HSE06 run on monoclinic (P21/c) ZrO2 with La on 3.12% and Ga on 3.12% of cation sites and compensating vacancies on 1.56% of O sites, stress-free, one quasi-random Zr30LaGaO63 cell (remark: not checked against measurements) finished: calculated energy gap (counting any defect levels) = 5.01 eV
HSE06 run on one Cl atom replacing one O atom in amorphous In-Ga-Zn oxide (In:Ga:Zn atomic ratio 4:2:3), at an O site originally bonded to Ga at 1.82 Å, Zn at 1.97 Å, Zn at 2.02 Å, In at 2.26 Å (remark: a learned potential made the glass; not checked against measurements; one site in one model; includes a lasting rearrangement of the glass) finished: (+1/-1) charge transition level below the CBM = -0.79 eV
RPBE//r2SCAN+rVV10 run on Si(001) 2x1 (rest of the surface covered with Cl), reaction SiF4(g) → SiF3* + F* (dissociative adsorption) at the two atoms of one dimer (bare Si and bare Si), 2.36 nm² cell (remark: r2SCAN+rVV10 missed its lab check on barriers) finished: forward barrier from the adsorbed state = 0.69 eV, TS energy relative to isolated reactants = 0.81 eV, reverse barrier = 1.82 eV, overall Ea (max. rise from any state to a later state) = 0.81 eV
r2SCAN+rVV10 run on bulk antipolar orthorhombic (Pbca) HfO2 (remark: not checked against measurements) finished: volume per cation = 32.79 Å³, relative energy ΔE referenced to monoclinic P21/c bulk = 24.0 meV per cation
LAK with a full core hole on r2SCAN geometries run on low-density a-InGaZnO4 (ρ = 4.75 g/cm³), O atom (of a hydroxyl; neighbours In at 2.12 Å (which has 5 O), In at 2.40 Å (5 O); H at 0.979 Å; 0.98 Å from the defect) at interstitial H (charge +1; as a hydroxyl; nearest metals In at 2.6 Å, In at 2.6 Å, In at 3.0 Å, Ga at 3.0 Å and Zn at 3.3 Å), 1 eV broadening, energy scale calibrated to ZnO's measured peak (remark: such values missed their lab check; a learned potential made the glass) finished: O K-edge absorption threshold (taken at a cross-section of 0.25 Mb) = 532.80 eV, centre of gravity of the oxygen K-edge X-ray absorption spectrum over 528–548 eV = 538.92 eV, position of the 1st of 2 absorption peaks at the O K edge = 535.8 eV, O K-edge photoabsorption peak location (no. 2 of 2) = 538.3 eV
RPBE//rev-vdW-DF2 run on the reaction CH3C* + O* → CH2C* + OH* on Rh(111) (remark: not checked against measurements) finished: surface reaction energy ΔE, each adsorbate in its own cell = 0.71 eV
r2SCAN + T-matrix and Boltzmann transport run on indium monophosphide (InP), Au(In), neutral, 2 unpaired electrons, 1e20 defects/cm³ (remark: this method missed its lab check; leaves out scattering by the defect's spin or reorientation; sensitive to a small gap between the defect's levels) finished: κph at 300 K for a 20 nm phonon-boundary scattering length = 3.22 W m-1 K-1, κph at 300 K for a 100 nm phonon-boundary scattering length = 5.81 W m-1 K-1, κph at 300 K for a 1000 nm phonon-boundary scattering length = 8.39 W m-1 K-1
B3LYP-D4/C-PCM run on the third transition state in the aqueous cleavage of the Si-Ge bond of SiHF2-GeH3 (a cluster model of SiGe) by HF2⁻, 3 further explicit waters, etchant at 1 mol/L, associative path; at this point: Si-Ge breaks finished: distance between the central Si and the leaving Ge = 3.332 Å, absolute value of the imaginary frequency = 64 cm-1
ωB97X-D3(BJ) run on transition state of the gas-phase ligand exchange Ir(Me-amd)(CO)2 + BH3 → IrH(CO)2 + BH2N(C(CH3)(NCH3))(CH3), singlet path, step 1 of 2; Me-amd: N,N'-dimethylacetamidinate finished: absolute value of the imaginary frequency = 87 cm-1, Hirshfeld charge of the first reactant fragment = 0.34 e
LDA run on tetragonal P42/nmc HfO2 with In substituting 6.25% of the cation sites and charge-compensating vacancies on 1.56% of the O sites, clamped to the polar phase's (111) plane at +2% biaxial strain, in its own lowest orientation, one quasi-random Hf30In2O63 cell (remark: not checked against measurements; the tetragonal cell is distorted, and is tetragonal only on average) finished: ⟨ε∞⟩ = 5.10
LAK on r2SCAN geometries run on amorphous In-Ga oxide (In:Ga = 1:1), In atom (bonded to 5 O; 3.86 Å from the defect) at interstitial H (charge +1; as a hydroxyl; nearest metals Ga at 2.4 Å, In at 2.7 Å, Ga at 3.0 Å, Ga at 3.0 Å and In at 3.1 Å) (remark: such values missed their lab check, which had only other elements; a learned potential made the glass) finished: ¹¹⁵In NQCC (C_Q) = -302 MHz
r2SCAN ΔSCF run on amorphous mixed oxide of indium, gallium and zinc in the atomic proportions 3:1:2, In atom (neighbours O at 2.05, 2.06, 2.09, 2.21 and 2.31 Å; nearest metal Zn at 3.14 Å), defect-free, quenched sample 5 (remark: not checked against measurements; a learned potential made the glass) finished: indium 3d core-level binding energy minus its mean value in the film without defects = -0.14 eV
HSE06-D3(BJ)//r2SCAN+rVV10 run on AlN(0001) surface with 3/4 ML NH2 and 1/4 ML NH3 atop the surface Al atoms, etch step *Al + *NH2 + HCl(g) + H2O(g) → *Al-Cl + H2O(g) + NH3(g) (HCl turning NH2 into NH3, with H2O as the proton's relay), 1.00 nm² cell (remark: not checked against measurements; the polar slab has an unscreened field) finished: forward activation barrier from an intermediate state = 1.37 eV, transition state energy with respect to the separated reactants = -0.38 eV, reverse reaction barrier with the products still adsorbed = 1.44 eV
HSE06 run on GeAsSe [Pnna], interstitial Cu, with the pure elements as reservoirs (remark: not converged with the cell's size; a lower state may be missing; not checked against measurements) finished: formation energy at the VBM for charge state -1 = 3.07 eV
HSE06 ΔSCF on r2SCAN+rVV10 geometries run on bare α-Al2O3 (0001) substrate, surface Al atom (bonded to 3 O, and to N of the adsorbate; 0.4 Å above the adsorbate-free surface's top heavy atom) beside intact adsorbed SiH2(NEt2)2, coverage 0.73 per nm² (remark: its lab check passed, but had no case like this; partly dissociated, with a bond stretched by over 18%) finished: binding energy offset of the aluminum 2p3/2 photoemission peak from the substrate's own peak = -0.30 eV
r2SCAN-D4//ωB97X-D3(BJ) run on H⁻ formation from gaseous HfH2F by electron-induced ion-pair dissociation, leaving HfHF⁺ (remark: not checked against measurements; a structure keeps a stray imaginary mode) finished: thermochemical threshold at 0 K = 9.69 eV
B2GP-PLYP-D3(BJ)//ωB97X-D3(BJ) run on gas-phase ion-pair formation e⁻ + SiMe3(SH) → SiMe2(SH)⁺ + CH3⁻ + e⁻ (remark: not checked against measurements) finished: thermochemical threshold at 0 K = 10.06 eV
HSE06 on r2SCAN+rVV10 geometries run on polar orthorhombic (Pca21) ZrO2 with In on 12.5% of the cation sites and compensating vacancies on 3.12% of the O sites, stress-free, one quasi-random Zr28In4O62 cell, uniform polarization reversal with the polar and spacer layers swapping roles (remark: not checked against measurements) finished: ferroelectric switching barrier = 41.0 meV per formula unit
r2SCAN run on TaN [P-62m], Cl trapped at a vacancy of N, Cl next to 5 Ta and 4 N, including the vacancy's formation, Cl taken from HCl with release of H2, removed N referred to the pure element (remark: not checked against measurements) finished: energy of solution ΔE_sol (ZPE not included) = 7.73 eV, zero-point-corrected energy of solution ΔE_sol = 7.76 eV
LAK on r2SCAN geometries run on amorphous mixed oxide of indium, gallium and zinc in the atomic proportions 1:4:1, Ga atom (bonded to 4 O; 3.77 Å from the defect) at an O vacancy holding one H (charge +1; as H on metal; the missing O was bonded to 3 Ga; nearest metals Ga at 1.8 Å, Ga at 2.3 Å, Ga at 2.8 Å, Ga at 3.0 Å and Ga at 3.1 Å) (remark: such values missed their lab check; a learned potential made the glass) finished: gallium-71 quadrupolar coupling C_Q = 24.3 MHz
LDA run on lanthanum- and silicon-doped Pca2_1 Hf0.5Zr0.5O2 with the two dopants on 6.25% and 3.12% of the cation sites respectively and 1.56% of the O sites vacant for charge compensation, stress-free, one quasi-random Zr15Hf14La2SiO63 cell, uniform polarization reversal with oxygen crossing the cation planes, through Pbcm (remark: not checked against measurements; includes an atom's hop to another site) finished: ferroelectric switching barrier = 126.9 meV per formula unit, ΔE(reversed − initial), same dopant site occupancy = -0.8 meV per formula unit, ferroelectric polarization Ps along c, half of the total reversal 2P_s = 72.6 μC cm⁻²
scalar-relativistic LDA run on an isolated pair of neutral Sn and La atoms, lowest electronic state found, head-on collision, by centre-of-mass energy (remark: not checked against measurements) finished: closest-approach distance at 1000 eV = 0.737 Å, closest-approach distance at 3000 eV = 0.533 Å
optB88-vdW//r2SCAN+rVV10 run on clean (100)-oriented TiN surface, reaction [C4H9O3P]H* + HfCl4 → [C4H9O3P]HfCl3* + HCl at a full inhibitor layer of butylphosphonic acid (bound by BuPO3H2 → PC4H10O3* + ½ H2; 5.6 per nm²), less one molecule per cell,, 1.78 nm² cell (remark: not checked against measurements; an unconfirmed saddle) finished: ETS relative to the separated reactants = 1.17 eV, activation energy Ea referenced to the adsorbed state = 1.80 eV
PBEsol run on tetragonal (P42/nmc) HfO2 with La on 6.25% of the cation sites, Sc on 6.25% of the cation sites and compensating vacancies on 3.12% of the O sites, stress-free, one quasi-random Hf28La2Sc2O62 cell (remark: not checked against measurements; the tetragonal cell is distorted, and is tetragonal only on average) finished: ⟨ε∞⟩ = 5.12